With r2SCAN+rVV10, we obtain for La2AuO2 (I4/mmm) a calculated density of 8.07 g/cc, a cohesive energy Ec of 6.37 eV/atom and a Fermi-level density of states of 0.282 per eV per atom.
With r2SCAN, we obtain for ThIr3B2 (P6/mmm) a calculated density of 16.48 g/cc, a ΔE vs. competing phases of 18 meV atom⁻¹, a cohesive energy Ec of 7.33 eV/atom and a Fermi-level density of states of 0.36 per eV per atom.
Calculations on Ca3SbAs (Pnma, #62) with r2SCAN yield a calculated density of 3.56 g/cc, a ΔE vs. competing phases of -1 meV atom⁻¹ and a cohesive energy Ec of 3.63 eV/atom.
With r2SCAN+rVV10, we obtain for fluorite-type RhH2 a calculated density of 8.67 g/cc, a cohesive energy Ec of 3.51 eV/atom and a Fermi-level density of states of 0.24 per eV per atom.
With rev-vdW-DF2, we obtain for SrSI (P2_1/c, #14) a calculated density of 4.46 g/cc and a ΔE vs. competing phases of 0 meV atom⁻¹.
With r2SCAN, we obtain for NiAs-type BaO (P6_3/mmc, #194) a calculated density of 6.02 g/cc and a cohesive energy Ec of 5.08 eV/atom. When BaO (Fm-3m) is measured, the cohesive energy is 983 kJ/mol (298.15 K, enthalpy of atomisation at 298 K). When BaO (halite, Fm-3m) is measured, the density is 6.09 g/cm³ (calculated from molar volume).
With r2SCAN, we obtain for Al2CuNi (P4/mmm, #123) a calculated density of 5.96 g/cc, a ΔE vs. competing phases of 19 meV atom⁻¹, a cohesive energy Ec of 4.40 eV/atom and a Fermi-level density of states of 0.22 per eV per atom.
Calculations on KCl3 (Pa-3, #205) with r2SCAN+rVV10 yield a calculated density of 2.15 g/cc and a cohesive energy Ec of 2.48 eV/atom.
Calculations on SnLuBaS (Cmcm, #63) with r2SCAN yield a calculated density of 6.65 g/cc, a cohesive energy Ec of 4.65 eV/atom and a Fermi-level density of states of 0.321 per eV per atom.
With r2SCAN, we obtain for ThK2H6 (P-62m, #189) a calculated density of 3.71 g/cc, a ΔE vs. competing phases of -6 meV atom⁻¹ and a cohesive energy Ec of 2.84 eV/atom.
Calculations on Cd3HgLi8Cl16 (Pm, #6) with r2SCAN yield a calculated density of 3.24 g/cc, a ΔE vs. competing phases of 34 meV atom⁻¹ and a cohesive energy Ec of 3.00 eV/atom.
Calculations on LiTh4Sb2Te3 (P63/mmc) with r2SCAN+rVV10 yield a calculated density of 8.31 g/cc, a ΔE vs. competing phases of 30 meV atom⁻¹, a cohesive energy Ec of 5.20 eV/atom and a Fermi-level density of states of 0.62 per eV per atom.